## non-crystalline InGaZnO₄, O atom (bonded to 3 In and 1 Zn at 2.00 to 2.20 Å), quenched sample no. 2, free of defects
r2SCAN results
remark: such values missed their lab check; a learned potential made the glass
quadrupole coupling C_Q of ¹⁷O: -1.57 MHz
field-gradient asymmetry η: 0.37